DFT results

ωB97X-D3(BJ) run on the transition state of the gas-phase silylation MoO2I2 + Si2H6 → MoO2(SiH3)I + SiH3I, singlet path finished: breaking Mo–I bond length = 2.76 Å, MBO(Mo–I) for the breaking bond = 0.75, Si–Si distance of the bond being broken = 2.72 Å, Mayer BO (Si-Si, breaking) = 0.31, Mo···Si separation in the nascent bond = 2.52 Å, Mayer bond order of the forming Mo-Si bond = 0.82
ωB97X-D3(BJ) run on reactant complex of the gas-phase ligand exchange MoO2I2 + SiH3N(CH3)2 → MoO2(N(CH3)2)I + SiH3I, multiplicity: singlet finished: Mo–I distance (bond broken in the reaction) = 2.68 Å, Mayer bond order of the Mo–I bond broken in the reaction = 0.97, Si–N distance (bond broken in the reaction) = 1.81 Å, Mayer bond order of the Si–N bond broken in the reaction = 0.80, Mo–N distance (bond formed in the reaction) = 2.32 Å, Mo-N MBO (bond formed on reaction) = 0.42
ωB97X-D3(BJ) run on activated complex in the gas-phase protolytic reaction between MoO₂I₂ and HCl that yields MoO₂ClI and HI, singlet reaction channel finished: breaking Mo–I bond length = 2.86 Å, MBO(Mo–I) for the breaking bond = 0.62, breaking H–Cl bond length = 1.71 Å, MBO(H–Cl) for the breaking bond = 0.30, Mo···Cl separation in the nascent bond = 2.48 Å, Mayer bond order of the forming Mo-Cl bond = 0.67
ωB97X-D3(BJ) run on product complex of the vapor-phase ligand redistribution MoI₄ + AlH₃ → MoHI₃ + AlH₂I, 2S+1 = 3 finished: Mo–I distance (bond broken in the reaction) = 4.68 Å, Mayer bond order of the Mo–I bond broken in the reaction = 0.00, Al–H distance (bond broken in the reaction) = 3.34 Å, Mayer bond order of the Al–H bond broken in the reaction = 0.00, Mo–H distance (bond formed in the reaction) = 1.65 Å, Mo-H MBO (bond formed on reaction) = 0.97